Q: What does G0W0 with spin-orbit coupling give for Y2Se3 (R-3m, no. 166)?
A: The computed energy band gap is 3.0 eV.

Task: estimate the GGA-PBEsol result for the (0001) surface of Ca3Hf6N8 (P-3m1).
Answer: workfunction 3.8 eV